F impurity replacing O at the 180° DW on (010) in the polar o-phase (Pca2_1) of HfO2, locally Pbca, tetragonal mode reversed, no shift of the polar layers, q = +1, 3-coordinate O site, defect at (0.25, 0.75, 0.25) in the nonpolar parent cell, 53 Å² of wall per defect
functional: r2SCAN on r2SCAN+rVV10 geometries
remark: not checked against measurements; uncorrected for its images' field, which can attract the wall
binding energy to the wall (positive if they attract): 0.001 eV
size of its energy difference between the two domains: 0.000 eV

Ruddlesden-Popper Ca4Hf3O10, stress-free, space group P21/c, the ideal Ruddlesden-Popper cell's axes a ≤ b
functional: LDA
remark: the same calculation in PBEsol on the r2SCAN+rVV10 structure missed its lab check; the Ruddlesden-Popper cell can't hold tilts that may lower it
optical permittivity along a: 4.30
optical permittivity along b: 4.30
optical permittivity along c: 4.23

bare Cu(111) slab, reaction C4H10N* → C4H9N + H* at a full inhibitor layer of butylamine (bound by BuNH2 → C4H10N* + ½ H2; 6.1 per nm²), slab cell with a surface area of 1.48 nm²
functional: transition-state theory on rev-vdW-DF2//r2SCAN+rVV10
remark: r2SCAN+rVV10 missed its lab check on layers' densities and losses
Arrhenius activation energy of the forward reaction (250 °C): 0.97 eV
log10 of the rate constant of the forward reaction in s⁻¹ (250 °C): 4.0
log10 of the reverse rate constant in s⁻¹ (250 °C): 8.1
Arrhenius activation energy of desorption of the gaseous product (250 °C): 0.62 eV
log10 of the rate constant of desorption of the gaseous product in s⁻¹ (250 °C): 12.1

dissociation of adsorbed Al(CH3)F2 into adsorbed AlF2 and CH3 on the Al-terminated RuAl(100) surface
functional: r2SCAN+rVV10//rev-vdW-DF2
remark: this method puts whole depositions too far uphill
reaction energy (each species adsorbed separately): 1.25 eV

amorphous Si4O5N2 network, one Cl2 molecule, at one supercell's bottleneck, ringed by 8 Si, 3 N and 5 O atoms and centred 2.13 Å from the nearest atom of the empty host, with a closest Cl–O contact of 2.57 Å
functional: transition-state theory on r2SCAN+rVV10
remark: not checked against measurements; a learned potential made the glass; for the intact gas, which may also react with the glass; uncertain by an order of magnitude or more; a real film may be far more permeable
log10 of the permeability in mol/(m s Pa) (that cell's, dilute gas, 25 °C): -89.6
log10 of the permeability in mol/(m s Pa) (that cell's, dilute gas, 200 °C): -62.7
log10 of the permeability in mol/(m s Pa) (that cell's, dilute gas, 400 °C): -49.0
log10 of the permeability in mol/(m s Pa) (that cell's, dilute gas, 900 °C): -35.0

cleavage of the FeI(CO)3–CO bond in gas-phase FeI(CO)4
functional: ωB97M-V//ωB97X-D3(BJ)
remark: not checked against measurements; a ground state's spin is unsure
bond dissociation energy at 0 K: 0.95 eV

clean CoSi2(111) surface with Si–Co–Si trilayer termination, Cl atom (bonded to Si and Co of the surface) of reacted TaCl5 (split into Cl3Ta (on Co and Si), Cl (on Si) and Cl (on Co and Si)), surface concentration Γ = 0.91 nm⁻²
functional: r2SCAN on r2SCAN+rVV10 geometries
remark: other products may be lower
Bader charge of Cl (ground state): -0.66 e
Bader charge of Cl (with the core hole, counting its charge): -0.09 e
adsorbate's gain of Bader electrons with the core hole (which overstates the charge transfer): 0.50

substitutional N at the Ti site 3.8 Å below the Si/Ti-terminated Ti5Si3(0001) surface, structural relaxation displaces nitrogen from the site
functional: rev-vdW-DF2
height of N above the clean surface's top atoms: -4.48 Å
displacement of N from the lattice site: 1.35 Å
distance from N to the nearest Si: 1.80 Å
distance from N to the nearest Ti: 2.01 Å
Bader charge of N: -1.73 e
largest displacement of a host atom: 0.41 Å

the gas-phase dissociation Mo(OAc)3⁻ → Mo(OAc)2 + OAc⁻
functional: ωB97M-V//ωB97X-D3(BJ)
remark: not checked against measurements
dissociation energy at 0 K: 1.73 eV

hydroxylated (-111) surface of monoclinic HfO2 with 2.3 terminal OH/nm² and 2.3 bridging OH/nm², band of the bend of OH bonded to two Hf (the 3rd highest in wavenumber of 4 such; one mode per cell) at the reacting site after the step O-H* + WF6 → O-WF5* + HF, A_cell = 1.3 nm²
functional: PBEsol
remark: not checked against measurements; the product may have lower forms; less sure, as it couples to atoms that were held
infrared intensity (per cell, field normal to the surface): 16 km/mol

cubic InP (F-43m, cubic), Er dopant on an In site, neutral, 1e20 defects/cm³
functional: HSE06 (partly with r2SCAN force constants) + T-matrix and Boltzmann transport
remark: the same calculation in r2SCAN missed its lab check
mean phonon-defect scattering rate (0.5 THz): 0.096 ns⁻¹
mean phonon-defect scattering rate (1 THz): 2.6 ns⁻¹
mean phonon-defect scattering rate (1.5 THz): 56 ns⁻¹
mean phonon-defect scattering rate (2 THz): 53 ns⁻¹
mean phonon-defect scattering rate (3 THz): 22 ns⁻¹

asymmetric 21.8° grain boundary (1 -5 3)/(1 -17 5) (Σ21) in fcc Ir
functional: PBEsol+SOC + Landauer transport
remark: the same calculation in r2SCAN missed its lab check
specific resistance: 0.517 fΩ m²
mean electron reflection probability (incident from the (1 -5 3) grain): 50.1 %
mean electron reflection probability (incident from the (1 -17 5) grain): 50.2 %
Landauer conductance per area: 0.9698 ×10¹⁵ S/m²

polar orthorhombic (Pca21) ZrO2 with Ti on 6.25% of the cation sites, (001) film at +3% biaxial strain, one quasi-random Zr30Ti2O64 cell
functional: LDA
remark: not checked against measurements
computed band gap (counting any defect levels): 3.11 eV

amorphous Ga-Zn oxide (Ga:Zn = 1:5), Zn atom (neighbours O at 1.89, 1.91 and 1.92 Å; H at 1.83 Å; nearest metal Zn at 2.69 Å; 1.83 Å from the defect) at interstitial H (charge 0; as H on metal; nearest metals Zn at 1.8 Å, Zn at 1.8 Å, Zn at 2.6 Å, Zn at 2.7 Å and Zn at 3.1 Å)
functional: HSE06 on r2SCAN geometries
remark: a learned potential made the glass; the structure isn't a minimum in HSE06; this form is never the stable one in HSE06
net s spin on the atom (in its PAW sphere): -0.009 electrons
net p spin on the atom (in its PAW sphere): 0.011 electrons
net d spin on the atom (in its PAW sphere): 0.040 electrons

CH3CH(CH2)NCHCNC(CH2)CH2 on Ni(111)
functional: optB88-vdW//rev-vdW-DF2
remark: the same calculation in rev-vdW-DF2 missed its lab check
formation energy (against CH4(g), NH3(g) and H2(g)): 8.03 eV

gas-phase ion-pair formation e⁻ + Me2NNH2 → (CH3)2NNH⁺ + H⁻ + e⁻, parent molecule: 1,1-dimethylhydrazine
functional: CCSD(T)//ωB97X-D3(BJ)
remark: not checked against measurements
thermochemical threshold energy at 0 K: 9.14 eV

aqueous cleavage of the Si-H bond of Si(OSiH3)2(SiH3)-H (a cluster model of silicon's native oxide) by water, +3 explicit H2O, pure H2O, associative
functional: r2SCAN-D4/SMD//B3LYP-D4
remark: this method missed its lab check
Gibbs energy barrier at 25 °C (largest rise from the reactants or any minimum reached first): 73.0 kJ/mol
log10 of the Eyring rate per bond in s⁻¹ (25 °C, in pure water): 0.0

reaction Al(C2H5)2(acac)* → Al(C2H5)(acac)* + C2H5* on Al/Ir-terminated IrAl(110), acac: acetylacetonate
functional: harmonic transition-state theory on r2SCAN+rVV10//rev-vdW-DF2
remark: the same calculation in rev-vdW-DF2 missed its lab check on barriers
log10 of the backward rate constant in s⁻¹ (300 °C, per site at unit coverages): 3.2
log10 of the reaction probability per collision from the gas (300 °C): 0.0

gaseous H2S2, name: disulfane
functional: ωB97M-V//ωB97X-D3(BJ)
S 3p share of the orbital emptied by vertical ionization: 92 %
root-mean-square radius of the orbital emptied by vertical ionization: 1.6 Å

amorphous Ga-Zn oxide (Ga:Zn = 5:1), O atom (neighbours Ga at 1.83 Å (which has 4 O), Zn at 1.91 Å (4 O), Ga at 1.91 Å (4 O); 2.11 Å from the defect) at an O vacancy (charge +1; the missing O was bonded to 2 Ga and 1 Zn; nearest metals Ga at 1.6 Å, Ga at 1.7 Å, Zn at 2.2 Å, Ga at 2.9 Å and Ga at 3.2 Å)
functional: r2SCAN
remark: not checked against measurements; a learned potential made the glass; this form is never the stable one in HSE06
isotropic ¹⁷O hyperfine coupling: -93.0 MHz
principal ¹⁷O hyperfine value (smallest in size): -85.0 MHz
principal ¹⁷O hyperfine value (middle in size): -85.0 MHz
principal ¹⁷O hyperfine value (largest in size): -109 MHz

NO* dissociation into N* and O* on the Si-terminated (10-11) surface of hexagonal MoSi2
functional: r2SCAN+rVV10//rev-vdW-DF2
remark: the same calculation in rev-vdW-DF2 missed its lab check
activation barrier from the adsorbed reactant: 0.15 eV

dissociation of adsorbed Al(C2H5)3 into adsorbed Al(C2H5)2 and C2H5 on Al-terminated θ-CuAl2(001) with 4.1 preadsorbed C2H5 per nm², lateral cell area: 1.46 nm²
functional: harmonic transition-state theory on rev-vdW-DF2
remark: this method missed its lab check on clean surfaces' barriers; the surface itself rearranges; the layer rearranges into a higher form than its reference, and a lower one may exist; getting through the layer probably has a higher barrier; may be too fast, as any rise to the separated fragments isn't counted
log10 of the forward rate constant in s⁻¹ (200 °C): 8.5
log10 of the forward rate constant in s⁻¹ (300 °C): 8.8
log10 of the forward rate constant in s⁻¹ (400 °C): 9.1

H interstitial in amorphous InGaZnO4 (cooling rate 3 K/ps), average over sites
functional: DD-PBE0
remark: a learned potential made the glass; not checked against measurements; leaves out levels buried in the valence band, so may be too shallow; some of its traps are shallow in r2SCAN, and may ionise in a larger cell
filled Kohn-Sham defect level relative to the conduction band minimum (charge -1, as a hydroxyl beside two trapped electrons): -1.70 eV

isolated slab with 6 metal-atom layers built from bulk P21/c Hf0.5Zr0.5O2 in the (010) orientation, cations ordered in alternating Hf and Zr planes, 3 H2O per surface, in-plane cell area 27 Å²
functional: one-shot HSE06 on r2SCAN+rVV10 orbitals and geometries
remark: not checked against measurements; some molecules are loosely bound and turn easily; sensitive to the arrangement of H; the k-mesh can miss a band edge
ionisation energy (face with the higher vacuum level): 6.61 eV
ionisation energy (face with the lower vacuum level): 6.54 eV
electron affinity (face with the higher vacuum level): 0.99 eV
electron affinity (face with the lower vacuum level): 0.92 eV
computed band gap (counting any surface states): 5.61 eV